Simulation summary

* cubic Sc4PSe3 (Pm-3m), ε_biax = -1% in the (111) plane: HSE06 energy relative to the unstrained cell 1.848 meV/atom, mean in-plane stress, positive in tension -1.474 GPa